Computed values

| formula | system | method | remark | result |
|---|---|---|---|---|
| uncovered (111) face of platinum | surface Pt atom (bonded to H and 9 Pt; level with the adsorbate-free surface's top heavy atom; one of 3 alike) beside the adsorbed product of the step Ru(dmbd)(CO)3 → C9H9O3Ru* + H* (Ru(dmbd)(CO)3 dissociates at a C-H bond of one of the diene's methyls; dmbd = 2,3-dimethylbutadiene), areal coverage of 0.94 per square nanometer | RPBE ΔSCF on r2SCAN+rVV10 geometries | its lab check passed, but had no case like this; the program warned about the relaxation's electronic state; the product may have lower forms | Pt 4f7/2 binding energy (referenced to the Fermi level, calibrated to one measured line) 70.87 eV; E_B(Pt 4f7/2) − E_B(substrate Pt 4f7/2) -0.19 eV |
| uncovered (0001) face of ruthenium | Pt atom (bonded to 6 C, and to Ru of the surface) of intact adsorbed Pt(MeCp)Me3, areal coverage of 0.99 per square nanometer | r2SCAN ΔSCF on r2SCAN+rVV10 geometries | its lab check passed, but had no case like this; partly dissociated, with a bond stretched by over 18%; its calibration, in a metal, may not carry over; at best metastable, as a reacted form is lower; less sure for a transition metal in a compound | Pt 4f7/2 binding energy (referenced to the Fermi level, calibrated to one measured line) 73.05 eV |